[rev-vdW-DF2//r²SCAN+rVV10] initially bare Au(100), after adsorbing 3.0 F per nm², removal of one surface atom as AuF(g), 1.34 nm² cell (remark: not checked against measurements; an upper bound): lowest removal energy found among the sites, with any ligands supplied by the surface = 3.49 eV
[r2SCAN] amorphous Ga-Zn-O with Ga:Zn = 1:5, O atom (bonded to 4 Zn; 3.81 Å from the defect) at an O vacancy (charge +2; the missing O was bonded to 1 Ga and 2 Zn; nearest metals Zn at 1.8 Å, Zn at 1.8 Å, Ga at 2.9 Å, Zn at 3.1 Å and Zn at 3.5 Å) (remark: not checked against measurements; a learned potential made the glass; without the cell's charged background, about 0.2 eV higher per unit of positive charge; with the core hole its sign may differ): initial-state oxygen 1s core-electron binding energy minus its mean value in the film without defects = 0.34 eV, initial-state ΔBE(O 1s) vs. the same atom without the defect = 0.00 eV
[ωB97M-V/C-PCM//B3LYP-D4] Sc-O bond breaking by HF₂⁻(aq) in Sc₂O₃ modeled as a ScCl₂(H₂O)-OSc(OH)₂(H₂O) cluster, 3 further explicit waters, etchant at 1 mol/L, a path on which the metal first binds the new group (remark: this method missed its lab check; includes the metal's uptake of water; the metal may hold too few waters; forms with a further bridge, which can be much lower, were left out): Gibbs free energy of association of the separated reactants into the reactant complex at 25 °C = -144.8 kJ mol⁻¹, ΔG of TS1 for Sc-F bond formation at 25 °C with respect to the separate reactants = -120.7 kJ mol⁻¹, free energy of intermediate 1 (bond not yet cleaved, new ligand other than water bound to the metal) at 25 °C with respect to the separated reactants = -194.3 kJ mol⁻¹, ΔG(separated reactants → transition state 2) for forming the Sc–F bond at 25 °C = -152.4 kJ mol⁻¹, G_rel of intermediate 2 after coordination of a new non-water ligand to the metal and before bond cleavage (25 °C, reference: separated reactants) = -219.5 kJ mol⁻¹, free energy of the third transition state (2 hydrogen transfers) relative to the isolated reactants at 25 °C = -169.1 kJ mol⁻¹
[HSE06 on r²SCAN geometries] amorphous In-Zn-O with In:Zn = 2:1, O atom (bonded to 4 In; 3.48 Å from the defect) at an O vacancy holding one H (charge +1; as H on metal; the missing O was bonded to 2 In and 2 Zn; nearest metals Zn at 1.8 Å, Zn at 2.0 Å, In at 2.1 Å, In at 3.0 Å and In at 3.7 Å) (remark: such values missed their lab check; a learned potential made the glass; includes a lasting rearrangement of the glass): NQCC C_Q for ¹⁷O = 1.77 MHz
[rev-vdW-DF2] Ru(CO)₅* → Ru(CO)₄* + CO* on Al-terminated RuAl(100) with 5.0 C₂H₅ nm⁻² preadsorbed, 1.61 nm² cell (remark: this method missed its lab check on clean surfaces' barriers): Ea from the adsorbed reactant = 1.23 eV, apparent activation energy relative to the gas-phase reactant = 0.54 eV, change in transition-state energy from the clean surface, with both energies relative to the gas = 2.43 eV
[optB86b-vdW on r²SCAN geometries] Hf in P6₃/mmc, vacancy-assisted chromium migration, on Hf's site, paired with a vacancy of Hf (remark: the same calculation in r2SCAN missed its lab check on differences between solutes): diffusion activation energy at the equilibrium vacancy concentration = 3.12 eV, diffusion activation energy at constant vacancy concentration = 0.80 eV
[ωB97M-V/SMD//B3LYP-D4] SiH₂(GeH₃)-GeH₃ cluster model of SiGe in the second intermediate state of silicon–germanium bond scission by OH⁻ in water, no further explicit waters, etchant at 1 mol/L, associative path; at this point: with the bond broken and a new group on the center: IAO-derived charge of the silicon center = 0.90 e, leaving-germanium IAO charge = -0.40 e, Wiberg bond index (WBI) for the new Si-O bond = 0.77
[RPBE on rescaled r²SCAN geometries] Mo2C in Pbcn, interstitial S, S takes a site of C and pushes that atom out, under 1 bar each of H2S and H2, if no compound forms (remark: not checked against measurements; the lowest interstitial has a host atom off its site, which may take a high barrier to reach; in the undisturbed crystal it would dissolve less, bind to vacancies more strongly and perhaps move faster): log₁₀ ceq (dissolved S atoms per host atom, T = 100 °C) = -48.7, log₁₀ ceq (dissolved S atoms per host atom, T = 400 °C) = -28.2, log₁₀ ceq (dissolved S atoms per host atom, T = 800 °C) = -18.6
[optB88-vdW on rev-vdW-DF2 geometries] bare (110)-oriented tungsten surface, ordered monolayer of the carboxylic acid C11H5F17O2 (R-COOH → RCOO* + ½ H2, R = 1H,1H,2H,2H-perfluorodecyl) (remark: not checked against measurements; a small difference, which magnifies errors; at one density or more, a carboxylate has bent over, and binds through its carbon too): reaction energy per additional molecule as coverage goes from 2.83 to 3.54 nm⁻² (negative if favourable) = -3.6 eV
[transition-state theory on PBEsol] a single Al adatom on Al(111) with Co in a quarter of its top layer (remark: not checked against measurements; a lower route may have been missed; the adatom is partly embedded, or the surface buckles under it; probably depends on the cell's size; the clean slab's structure differs between functionals; the added element's arrangement is assumed; the prefactor is assumed, and may be tenfold off): single-path hopping rate in the most favourable direction at 25 °C = 1.4e-12 s⁻¹, single-path hopping rate in the most favourable direction at 100 °C = 1.3e-07 s⁻¹, single-path hopping rate in the most favourable direction at 250 °C = 0.058 s⁻¹, single-path hopping rate in the most favourable direction at 400 °C = 80 s⁻¹
[ωB97X-D3(BJ)] gas-phase abstraction Rh(MeCp)(chd) + Cl → Rh(cyclo[C(CH2)CHCHCHCH])(chd) + HCl, chd: 1,3-cyclohexadiene: length of the reacting C–H bond in the first reactant = 1.10 angstrom, first-reactant Mayer bond order for the C–H bond that undergoes reaction = 0.96, net charge on the Rh atom in reactant 1 by Hirshfeld partitioning = 0.33 e, C Hirshfeld charge (reaction site, first reactant) = -0.11 e
[r²SCAN-D4/SMD//B3LYP-D4] Si–N bond scission in aqueous SiF₃-NHBH₂, a molecular model of SiBN, by H2O with the aid of H₃PO₄, 3 further explicit waters, etchant at 1 mol/L, associative path (remark: this method missed its lab check; the change with temperature is unreliable; ωB97M-V's Si-N barriers are far below those from measured etch rates): log10(k_Eyring/s⁻¹) per bond at 80 °C with 1 mol/L etchant = 3.4, log10(k_Eyring/s⁻¹) per bond at 160 °C with 1 mol/L etchant = 3.1
[r²SCAN ΔSCF on r²SCAN+rVV10 geometries] hydroxylated monoclinic HfO2(001), with 7.6 bridging OH per nm², Mo atom (bonded to 6 F, and to O of the surface) of intact adsorbed MoF6, coverage 0.95 per nm² (remark: not checked against measurements; at best metastable, as a reacted form is lower; less sure, as electrons probably drifted into a level that the hole pulls down; less sure for a transition metal in a compound): EB(Mo 3d5/2) − EB(Mo 3d5/2 of Mo bonded to 6 F in gas-phase MoF₆) = -3.80 eV, screening contribution to the Mo 3d5/2 binding energy shift with respect to Mo bound to 6 F atoms in gaseous MoF₆ = -2.32 eV
[DD-PBE0 on HSE06 geometries] m-ZrO₂, F_O-F_O complex, charge +1, spin 1/2, on the O site with 3 Zr at a mean 2.09 Å and the O site with 3 Zr at a mean 2.09 Å, about C1 symmetry, nucleus: F with 3 Zr at 2.15 to 2.29 Å, part of the defect, 2.21 Å from the atom with the most spin: a_iso(¹⁹F) = 5.05 MHz, axial component b of the fluorine-19 hyperfine interaction (A∥ = a_iso + 2b) = 23.8 MHz, net unpaired spin inside the atomic Voronoi polyhedron = 0.045 electrons
[HSE06-D3(BJ)//r²SCAN+rVV10 with a ωB97M-V cluster correction] α-cristobalite SiO2(101) with 4.9 single silanols per nm², reaction O-Ta(NMe2)2(OH)2* + H2O → O-Ta(NMe2)(OH)3* + HNMe2 (co-reactant's ligand exchange; following O-H* + Ta(NMe2)5 → O-Ta(NMe2)4* + HNMe2 and then O-Ta(NMe2)4* + H2O → O-Ta(NMe2)3(OH)* + HNMe2 and then O-Ta(NMe2)3(OH)* + H2O → O-Ta(NMe2)2(OH)2* + HNMe2; the grafted Ta is bonded to one O and one OH of the surface), 1.63 nm² cell (remark: not checked against measurements): energy change on reactant adsorption (adsorbed minus separated) = -0.72 eV, ΔE_rxn (separated reactants → separated products) = -0.09 eV, ΔE_rxn from separated reactants to products still adsorbed on the surface = -1.47 eV, volatile by-product desorption energy = 1.38 eV
[DD-r²SCAN] h-BN, N_B, net spin 1 μB at charge +1 and 0 μB at charge 0 (remark: such values missed their lab check): Franck–Condon relaxation energy in charge state +1 after a vertical transition from charge state 0 = 1.11 eV, electron–phonon coupling strength (Huang–Rhys factor) in charge state +1, from the geometry of charge state 0 = 30, ħω_eff, charge state q = +1, along the +1/0 configuration coordinate = 33 meV, Franck–Condon relaxation energy in charge state 0 after a vertical transition from charge state +1 = 0.95 eV, electron–phonon coupling strength (Huang–Rhys factor) in charge state 0, from the geometry of charge state +1 = 12, ħω_eff, charge state q = 0, along the +1/0 configuration coordinate = 72 meV